DFT results

crystal & space group & system & method & remark & result \\
\hline
Ba4V2Se5S3 & P1 & - & DFT-PBEsol & - & density of states within about 0.4 eV of the Fermi energy 0.419 states/eV per atom; spin polarisation of the electronic states near the Fermi level 90.61 %; highest spin moment of any atom 0.948 Bohr magnetons; energy of mixing ΔE_mix (reference states: Ba2VS4 and Ba2VSe4, both in space group P21/m) -6.973 meV atom⁻¹ \\
Ni4 Sb4 Sr3 & #121 & La_Sr, site fraction 1/9 & MS0 & - & density of states within about 0.4 eV of the Fermi energy 0.592 states/eV per atom \\
Cu2 S5 Sb2 & - & Sn_Sb in a sheet, site fraction 1/8 & r2SCAN+D3(BJ)-ATM & doubtful: the cells may differ in a second way, such as a distortion that only some of them made, so their differences needn't come from the stated change & density of states within about 0.4 eV of the Fermi energy 0.490 states/eV per atom \\
Ga2 La1 Si2 & #164 & Sb_Si, site fraction 1/18 & DFT-HSE06 & - & density of states within about 0.4 eV of the Fermi energy 0.313 states/eV per atom \\
Al8 Pd4 Sr1 & #12 & Pd_Al (q = 0) (10-fold site), simulation box of 26 atoms & r2SCAN+rVV10+SOC & - & density of states within about 0.4 eV of the Fermi energy 0.328 states/eV per atom \\
Ge1 Nb8 & #69 & Ge_Nb (q = 0) (next to 2 Ge and 12 Nb), simulation box of 36 atoms & DFT-r2SCAN & - & density of states within about 0.4 eV of the Fermi energy 0.900 states/eV per atom \\
ZrTa2NbN4 & P-6m2 & neutral Nb vacancy, 32-atom cell & HISS & - & density of states within about 0.4 eV of the Fermi energy 0.238 states/eV per atom \\
Hf2 N6 W3 Zr1 & #143 & - & LAK & - & density of states within about 0.4 eV of the Fermi energy 0.145 states/eV per atom \\